DFT results

DFT-r2SCAN predicts that Ba2GeP4 (space group I-42d, No. 122) has a density of 4.15 g/cm³, an energy above competing phases of -3 meV/atom and a cohesive energy of 3.94 eV/atom. DFT-r2SCAN gives RaHfO3 (space group Pm-3m, No. 221) a density of 10.01 g/cm³, an energy above competing phases of -55 meV/atom and a cohesive energy of 6.84 eV/atom. DFT-PBEsol gives InMoSe2 (space group P63/mmc, No. 194) a density of 6.97 g/cm³, an energy above competing phases of 70 meV/atom and a states at Fermi level of 0.42 per eV per atom. vdW-DF-cx predicts that Y3In2Te6 (space group R-3m, No. 166) has a density of 5.84 g/cm³, an energy above competing phases of 63 meV/atom and a states at Fermi level of 0.28 per eV per atom.